| compound | system | method | remark | result |
|---|---|---|---|---|
| Si(100)-(2×1) with H-Si-Si-H surface dimers (one H per dimer atom) | reaction Si-H* + TiBr4 → Si-TiBr3* + HBr, 1.18 nm² cell | r2SCAN+rVV10 | - | H–Br separation at the saddle point for the bond that forms 1.51 Å; Ti–Si separation at the saddle point for the bond that forms 2.62 Å; Si–H separation at the saddle point for the bond that breaks 2.18 Å; lower bound on the saddle-point imaginary frequency 50 cm-1 |
| amorphous SiO2 with 4.1×10¹⁴ OH/cm² | reaction O-H* + TiBr4 → O-TiBr3* + HBr, 1.45 nm² cell | r2SCAN+rVV10 | one patch of a glass that a learned potential made; the slab has a lower form | H–Br separation at the saddle point for the bond that forms 1.86 Å; Ti–O separation at the saddle point for the bond that forms 1.85 Å; O–H separation at the saddle point for the bond that breaks 1.09 Å; Ti–Br separation at the saddle point for the bond that breaks 3.18 Å; lower bound on the saddle-point imaginary frequency 14 cm-1; zero-point correction to the activation energy measured from the separated reactants -0.08 eV |